DFT results

With PBE0-D3(BJ)//ωB97X-D3(BJ), we obtain for the gas-phase oxidative addition WCp2 + SiH2Cl2 → WH(SiHCl2)Cp2 (remark: the same calculation in ωB97M-V missed its lab check on activation energies; part of the path wasn't followed, so the barrier may be higher; strong spin-orbit coupling is left out) a H(TS) − H(separated reactants) at 298 K on the triplet (S = 1) surface of -16.4 kJ/mol. Calculations on the gas-phase oxidative addition IrCp(CO) + NH3 → IrH(NH2)Cp(CO) with ωB97M-V//ωB97X-D3(BJ) (remark: this method missed its lab check on activation energies; strong spin-orbit coupling is left out) yield an activation enthalpy ΔH‡ at 298 K for the singlet pathway from isolated reactants of -45.1 kJ/mol. With r²SCAN-D4//PBE0-D3(BJ), we obtain for the gas-phase reaction BH3 + HF → BH2F + H2 (remark: not checked against measurements; the barrier from the reactants' complex may be much higher) a Δ‡H (one step, 298 K, from separated reactants) of 13.5 kJ/mol. With ωB97M-V//PBE0-D3(BJ), we obtain for the gas-phase reaction AlH(CH3)Br → Al(CH3) + HBr (remark: this method missed its lab check on main-group barriers) an enthalpy of activation at 298 K for a single step of 281.0 kJ/mol. With RPBE//PBE0-D3(BJ), we obtain for the gas-phase reaction AlH2(MeCp) → AlH + cyclo[C(CH3)CHCH2CHCH] (remark: the same calculation in ωB97M-V missed its lab check on main-group barriers; a bond opens before this saddle, over an unknown barrier) an enthalpy of activation at 298 K for a single step of 182.5 kJ/mol. Calculations on the gas-phase reaction of RhCl(CO) with N2H4 giving the oxidative-addition product Rh(NH2)2Cl(CO) with PBE0-D3(BJ)//ωB97X-D3(BJ) (remark: the same calculation in ωB97M-V missed its lab check on activation energies; spin-contaminated; a far lower saddle may exist) yield an activation enthalpy ΔH‡ at 298 K for the singlet pathway from isolated reactants of 66.0 kJ/mol. With r²SCAN-D4//ωB97X-D3(BJ), we obtain for the homogeneous gas-phase silylation step MoCl5 + SiHCl3 → Mo(SiCl3)Cl4 + HCl (remark: not checked against measurements) an activation enthalpy ΔH‡ at 298 K for the doublet pathway from isolated reactants of 97.8 kJ/mol. Calculations on the gas-phase reaction MoO2Cl2 + C6H5OH → MoO2(OC6H5)Cl + HCl (second reactant: a molecular model of a phenolic hydroxyl; surface modeled: an oxidised carbon mask, or a resist) with PW6B95-D3(BJ)//ωB97X-D3(BJ) (remark: not checked against measurements) yield an activation enthalpy ΔH‡ at 298 K for the singlet pathway from isolated reactants of 43.9 kJ/mol. Calculations on the gas-phase reaction Ir(C5Me5)(C2H4)2 + NH3 → Ir(NH2)(C2H4)2 + C5Me5H with ωB97M(2)//ωB97M-V (remark: not checked against measurements; the saddle lies below the separated products; the barrier from the reactants' complex may be much higher) yield a Δ‡H (one step, 298 K, from separated reactants) of 210.2 kJ/mol. With ωB97M-V//PBE0-D3(BJ), we obtain for the gas-phase reaction LaH3 + NH3 → LaH2(NH2) + H2 (remark: not checked against measurements; the reactants first form a complex; the barrier from the reactants' complex may be much higher) a Δ‡H (one step, 298 K, from separated reactants) of -59.3 kJ/mol, a one-step Gibbs activation energy at 298 K and 1 bar with respect to the free reactants of -19 kJ/mol, a one-step Gibbs activation energy at 500 K and 1 bar with respect to the free reactants of 9 kJ/mol and a one-step Gibbs activation energy at 700 K and 1 bar with respect to the free reactants of 35 kJ/mol. With CCSD(T)//ωB97X-D3(BJ), we obtain for the gas-phase ligand-exchange reaction Si(CH3)4 + AlCl3 → SiCl(CH3)3 + Al(CH3)Cl2 (remark: not checked against measurements) an activation enthalpy ΔH‡ at 298 K for the singlet pathway from isolated reactants of 118.2 kJ/mol. Calculations on the gas-phase reaction MoCpMe(CO)3 + NH3 → MoMe(NH2)(CO)3 + CpH with r²SCAN-D4//PBE0-D3(BJ) (remark: not checked against measurements; the barrier from the reactants' complex may be much higher) yield a Δ‡H (one step, 298 K, from separated reactants) of 186.8 kJ/mol. With rev-vdW-DF2//PBE0-D3(BJ), we obtain for the gas-phase reaction Al(N(CH3)2)2(EtCp) → AlH(N(CH3)2)(EtCp) + CH3NCH2 (remark: the same calculation in ωB97M-V missed its lab check on main-group barriers) an enthalpy of activation at 298 K for a single step of 147.9 kJ/mol. With r²SCAN-D4//ωB97X-D3(BJ), we obtain for the oxygen-transfer redox reaction RhCl(CO)(g) + N2O(g) → RhOCl(CO)(g) + N2(g) (remark: the same calculation in ωB97M-V missed its lab check on activation energies) a H(TS) − H(separated reactants) at 298 K on the triplet (S = 1) surface of 51.1 kJ/mol. With ωB97M(2)//PBE0-D3(BJ), we obtain for the gas-phase reaction La(iPrCp)3 + H2O → La(iPrCp)2(OH) + iPrCpH (remark: not checked against measurements; the saddle lies below the separated products; the barrier from the reactants' complex may be much higher) a Δ‡H (one step, 298 K, from separated reactants) of 36.0 kJ/mol. With r²SCAN-D4//ωB97X-D3(BJ), we obtain for the gas-phase reaction Hf(CH3)2Cp2 + HOSiH2OSiH2OH → Hf(OSiH2OSiH2OH)(CH3)Cp2 + CH4 (second reactant: a molecular model of a pair of neighbouring silanols; surface modeled: silica) (remark: not checked against measurements; a proton relay through the neighboring OH wasn't searched, and can be far lower) an activation enthalpy ΔH‡ at 298 K for the singlet pathway from isolated reactants of -7.0 kJ/mol. Calculations on the homogeneous gas-phase silylation step WCl5 + Si2H6 → W(SiH3)Cl4 + SiH3Cl with r²SCAN-D4//ωB97X-D3(BJ) (remark: not checked against measurements; strong spin-orbit coupling is left out) yield an activation enthalpy ΔH‡ at 298 K for the doublet pathway from isolated reactants of 96.0 kJ/mol. With CCSD(T)//ωB97X-D3(BJ), we obtain for the addition reaction MoO2Cl2 + N2H4 → MoO(NH2NH)(OH)Cl2 in the gas phase (remark: not checked against measurements; its basis overbinds saddles with such heavy atoms, so the barrier is probably too low) an activation enthalpy ΔH‡ at 298 K for the singlet pathway from isolated reactants of 63.6 kJ/mol. With PBE0-D3(BJ)//ωB97X-D3(BJ), we obtain for the gas-phase reaction MoCl5 + SiF(OH)(OSiH3)2 → Mo(OSiF(OSiH3)2)Cl4 + HCl (second reactant: a molecular model of a silanol beside a fluoride; surface modeled: silica) (remark: not checked against measurements) an activation enthalpy ΔH‡ at 298 K for the doublet pathway from isolated reactants of -3.3 kJ/mol. Calculations on the gas-phase reaction BBr3 + H2S → BBr2(SH) + HBr with ωB97M-V//PBE0-D3(BJ) (remark: not checked against measurements; the barrier from the reactants' complex may be much higher) yield a Δ‡H (one step, 298 K, from separated reactants) of 73.3 kJ/mol, a one-step Gibbs activation energy at 298 K and 1 bar with respect to the free reactants of 115 kJ/mol, a one-step Gibbs activation energy at 500 K and 1 bar with respect to the free reactants of 145 kJ/mol and a one-step Gibbs activation energy at 700 K and 1 bar with respect to the free reactants of 173 kJ/mol. With PBE0-D3(BJ)//ωB97X-D3(BJ), we obtain for the addition reaction MoOCl3 + H2 → MoH(OH)Cl3 in the gas phase (remark: not checked against measurements) an activation enthalpy ΔH‡ at 298 K for the doublet pathway from isolated reactants of 146.8 kJ/mol. With ωB97M-V//PBE0-D3(BJ), we obtain for the gas-phase reaction ZnI2 + H2S → ZnI(SH) + HI (remark: not checked against measurements; the barrier from the reactants' complex may be much higher) a Δ‡H (one step, 298 K, from separated reactants) of 57.9 kJ/mol, a one-step Gibbs activation energy at 298 K and 1 bar with respect to the free reactants of 94 kJ/mol, a one-step Gibbs activation energy at 500 K and 1 bar with respect to the free reactants of 119 kJ/mol and a one-step Gibbs activation energy at 700 K and 1 bar with respect to the free reactants of 143 kJ/mol. With ωB97M(2)//PBE0-D3(BJ), we obtain for the gas-phase reaction Al(EtCp)(CH3)2 → AlH(CH3)2 + cyclo[C(CHCH3)CHCHCHCH] (remark: the same calculation in ωB97M-V missed its lab check on main-group barriers; the saddle lies below the separated products; a bond opens before this saddle, over an unknown barrier) an enthalpy of activation at 298 K for a single step of 171.2 kJ/mol. Calculations on the gas-phase oxidative addition Ir(acac)(cod) + H2O → IrH(acac)(cod)(OH) (acac: acetylacetonate, cod: 1,5-cyclooctadiene) with PW6B95-D3(BJ)//ωB97X-D3(BJ) (remark: the same calculation in ωB97M-V missed its lab check on activation energies) yield an activation enthalpy ΔH‡ at 298 K for the singlet pathway from isolated reactants of 146.9 kJ/mol. With PBE0-D3(BJ)//ωB97X-D3(BJ), we obtain for the gas-phase reaction between In(CH3)3 and CH3 yielding In(CH2)(CH3)2 and CH4 by abstraction (remark: the same calculation in ωB97M-V missed its lab check on activation energies) an activation enthalpy ΔH‡ at 298 K for the doublet pathway from isolated reactants of 34.6 kJ/mol. With PBE0-D3(BJ), we obtain for the gas-phase reaction TaF4(OtBu) → TaF4(OH) + Me2C=CH2 (remark: not checked against measurements) a ΔH‡ (298 K), one step of 147.4 kJ/mol and an entropy of activation at 298 K and 1 bar (one step) of 16 J/(mol K). With r²SCAN-D4//ωB97X-D3(BJ), we obtain for the gas-phase reaction Si(CH3)3(NHSi(CH3)3) + HOSiH2OSiH2OH → Si(CH3)3(OSiH2OSiH2OH) + Si(CH3)3(NH2) (second reactant: a molecular model of a pair of neighbouring silanols; surface modeled: silica) (remark: not checked against measurements; a proton relay through the neighboring OH wasn't searched, and can be far lower) an activation enthalpy ΔH‡ at 298 K for the singlet pathway from isolated reactants of 45.9 kJ/mol. Calculations on the gas-phase reaction cyclo[CH(SiCl3)CHCHCHCH] → cyclo[C(SiCl2)CHCHCHCH] + HCl with rev-vdW-DF2//PBE0-D3(BJ) (remark: the same calculation in ωB97M-V missed its lab check on main-group barriers; the saddle lies below the separated products) yield an enthalpy of activation at 298 K for a single step of 256.7 kJ/mol. Calculations on the gas-phase reaction Si(OEt)4 + H2S → Si(OEt)3(SH) + EtOH with r²SCAN-D4//PBE0-D3(BJ) (remark: not checked against measurements; the barrier from the reactants' complex may be much higher) yield a Δ‡H (one step, 298 K, from separated reactants) of 109.7 kJ/mol. Calculations on the gas-phase reaction SiH3(CH2tBu) → SiH2 + neopentane with CCSD(T)//PBE0-D3(BJ) (remark: the same calculation in ωB97M-V missed its lab check) yield a ΔH‡ (298 K), one step of 284.0 kJ/mol. Calculations on the gas-phase reaction Mo(CH2CHCH2)4 → Mo(CH2CHCH2)2 + CH2CHCH2CH2CHCH2 with optB88-vdW//PBE0-D3(BJ) (remark: the same calculation in ωB97M-V missed its lab check on main-group barriers; the saddle lies below the separated products; the products need a change of spin) yield an enthalpy of activation at 298 K for a single step of 125.5 kJ/mol. With PBE0-D3(BJ)//ωB97X-D3(BJ), we obtain for the gas-phase reaction Ru(C2H5)Cp(CO) + Si(OH)2(OSiH3)2 → RuH(OSi(OH)(OSiH3)2)(C2H5)Cp(CO) (second reactant: a molecular model of a geminal silanol; surface modeled: silica) (remark: not checked against measurements) an activation enthalpy ΔH‡ at 298 K for the singlet pathway from isolated reactants of 63.8 kJ/mol.